Computed values

When an isolated system of one neutral tellurium atom and one neutral thallium atom (lowest-lying state found, central collision (b = 0), energy in the centre-of-mass frame) is calculated with scalar-relativistic CCSD(T) (remark: not checked against measurements), the distance of closest approach (at 300 eV) is 1.045 Å.